According to PET-OMat-S+D3(BJ) (machine-learned potential), cubic Al4As3P in P-43m, cubic has an isotropic shear modulus μ (Hill approximation) of 41.00 GPa, a VRH Young's modulus of 104.3 GPa, a highest Γ-point phonon frequency of the simulation cell of 403.6 cm^-1, a ΔE_mix vs. F-43m AlP and F-43m AlAs of 4.307 meV/atom, a VRH Poisson's ratio of 0.272 and an empirically predicted hardness HV of 6.191 GPa.
At the GGA-PBEsol level, cubic SnPb3Te4 in Pm-3m, cubic shows an isotropic shear modulus μ (Hill approximation) of 28.00 GPa, a VRH Young's modulus of 69.79 GPa, a highest Γ-point phonon frequency of the simulation cell of 85.96 cm^-1, a ΔE_mix vs. Fm-3m PbTe and Fm-3m SnTe of 5.096 meV/atom, a VRH Poisson's ratio of 0.246 and a longitudinal sound velocity vl (polycrystalline) of 3.244 km s⁻¹.
According to GGA-PBEsol, GaBP2 in P-4m2 (+3% biaxial strain in the (001) plane) has an isotropic shear modulus μ (Hill approximation) of 78.47 GPa, a VRH Young's modulus of 186.5 GPa, an elastic stiffness constant C11 of 196.8 GPa, an elastic stiffness constant C12 of 28.84 GPa and an elastic stiffness constant C13 of 64.32 GPa.
At the GGA-PBEsol level, tetragonal In2GaP2As in I-4m2, tetragonal shows an isotropic shear modulus μ (Hill approximation) of 34.37 GPa, a VRH Young's modulus of 88.13 GPa, an elastic stiffness constant C11 of 119.9 GPa, an elastic stiffness constant C12 of 28.92 GPa and an elastic stiffness constant C13 of 52.09 GPa.